[DFT-r2SCAN] Li2Sm2Zn15 (R-3m, No. 166), (0001) surface plane: adsorption energy of whole H2 in r2SCAN = -0.19 eV
[DFT-r2SCAN] SnB2O3F2 (P31m, No. 157), (10-10) surface plane: adsorption energy of whole H2 in r2SCAN = -0.06 eV
[DFT-r2SCAN] NaReO4 (I41/a), (112) surface: adsorption energy of whole H2 in r2SCAN = -0.09 eV
[DFT-r2SCAN] Zr2AlGe (P2_1/m, No. 11), (012) surface plane: adsorption energy of whole H2 in r2SCAN = -0.40 eV
[DFT-r2SCAN] Y5CuTe4 (I4/m, No. 87), (001) surface plane: adsorption energy of whole H2 in r2SCAN = -0.22 eV